First-principles data

Task: estimate the HISS result for CaAl2Si2 [P63/mmc].
Answer: density of states within about 0.4 eV of the Fermi level 0.075 states/eV per atom

Q: What does TASK give for ordered KNa0.5Li0.5Te [#115] (remark: doubtful)?
A: The hole mass (harmonic mean over directions) is 1.070 m_e.

Task: estimate the MACE-MPA-0 (machine-learned potential) result for Mn substituting for Cu in SrCu4Sn [F-43m] (1 in 16).
Answer: substitution energy 0.61 eV

Task: estimate the HSE06+D3 result for a sheet of CdI2 [P-3m1] (2 layers).
Answer: cleavage energy 0.14 J/m²

Task: estimate the r2SCAN meta-GGA result for neutral interstitial Cu (Cu_{i}) in RhTlAgF6 [#149] (27-atom cell, from the pure elements).
Answer: formation energy -1.46 eV

Q: What does OFR2 give for Sc5Si3 [P63/mcm]?
A: The density of states within about 0.4 eV of the Fermi level is 0.642 states/eV per atom.

Task: estimate the HSE06 hybrid DFT result for the (0 1 0) facet of Hf2Se3 [#11] (11.0 Å film).
Answer: calculated smallest direct gap 0.281 eV

Task: estimate the r2SCAN meta-GGA result for the (110) surface of CsIF [I4/mmm] (12.3 Å film).
Answer: surface energy 0.08 J/m²

Q: What does r2SCAN meta-GGA give for an In-for-Pd substitution (In_{Pd}) in pyrite-type palladium pernitride (1 in 8)?
A: The calculated gap between filled and empty levels is 0.000 eV.

Task: estimate the r²SCAN+D3(BJ) result for W substituting for Ta in TaNbMo2C2 [P3m1] (1 in 4).
Answer: density of states within about 0.4 eV of the Fermi level 0.377 states/eV per atom

Q: What does OFR2 give for a neutral Ba vacancy (V_{Ba}) in Pd2BaPSb [#139] (30-atom cell)?
A: The density of states within about 0.4 eV of the Fermi level is 0.474 states/eV per atom.

Q: What does DFT (PBEsol) give for the (1 1 0) facet of PdIrLa2 [#225] (10.1 Å film)?
A: The calculated band gap is 0.00 eV.

Task: estimate the DFT (PBEsol) result for Ti4Nb4Rh [I4/mmm].
Answer: calculated band gap 0.00 eV

Q: What does TM give for a Ti-for-Zr substitution (Ti_{Zr}) in NbZr2HfN4 [#123] (1 in 8) (remark: doubtful: it includes the strain energy of another functional's geometry)?
A: The substitution energy is 0.23 eV.

Q: What does DFT (PBEsol) give for MgTiAu4 [P4/mmm]?
A: The volume is 16.8 Å³ per atom.

Q: What does optPBE-vdW give for a neutral Pt-on-Ni antisite (Pt_{Ni}) in NiPdPtMo [#99] (32-atom cell)?
A: The density of states within about 0.4 eV of the Fermi level is 0.888 states/eV per atom.

Task: estimate the HSE06+D3 result for a freestanding sheet of ordered Hf0.5Zr0.5S1.5Te0.5 [#6] (2 layers).
Answer: calculated smallest direct gap 0.645 eV

Q: What does HSE06 hybrid DFT give for the (0 0 1) facet of Ir4BaSi4 [#87] (8.2 Å film)?
A: The density of states within about 0.2 eV of the Fermi level is 0.356 states/eV per atom.

Task: estimate the DD-RSH-CAM result for a neutral Y-on-In antisite (site 1 of 3) in YSc2In3N6 [Pmm2] (24-atom cell).
Answer: calculated widest gap near the Fermi level 2.573 eV and calculated gap between filled and empty levels 2.573 eV

Task: estimate the r2SCAN meta-GGA result for a Ti-for-Mo substitution (Ti_{Mo}) in Chevrel-phase BiMo6Se8 (1 in 12) (remark: doubtful: the cells may differ in a second way, such as a distortion that only some of them made, so their differences needn't come from the stated change).
Answer: substitution energy -1.02 eV

Q: What does optB86b-vdW give for the (1 1 0) facet of GaCuOS [#14] (8.9 Å film) (remark: doubtful: it includes the strain energy of another functional's geometry)?
A: The surface energy is 0.46 J/m².

Q: What does mBEEF give for the (1 0 0) facet of Cu2SiS3 [#36] (16.2 Å film)?
A: The calculated band gap is 1.93 eV.
In the lab, bulk Cu2SiS3 (phase not stated) shows a band gap of 2.56 eV.

Q: What does GAM give for the (0 1 0) facet of Fe3B4 [#71] (4.4 Å film) (remark: doubtful: it includes the strain energy of another functional's geometry)?
A: The surface energy is 3.39 J/m².

Q: What does optB88-vdW give for neutral interstitial H (H_{i}) in PtY8Se3S4 [#166] (32-atom cell, from the pure elements) (remark: doubtful: it includes the strain energy of another functional's geometry)?
A: The formation energy is -0.12 eV.